Bi1 P1 S4 [No. 73], sulfur self-interstitial (Sᵢ), Δμ at the growth limit of lowest defect ΔHf
functional: r²SCAN+rVV10 with HSE06 band edges
formation energy with Fermi level at valence band top (charge +2): -1.52 eV
formation energy with Fermi level at valence band top (charge +1): 0.06 eV
formation energy with Fermi level at valence band top (charge 0): 0.95 eV
formation energy with Fermi level at valence band top (charge -1): 3.93 eV
formation energy with Fermi level at valence band top (charge -2): 5.17 eV

alpha-NdB₃O₆, magnesium incorporated on the neodymium sublattice (MgNd), Δμ at the growth limit of lowest defect ΔHf
functional: r²SCAN with HSE06 band edges
remark: further charges may be stable
formation energy with Fermi level in mid gap: 0.95 eV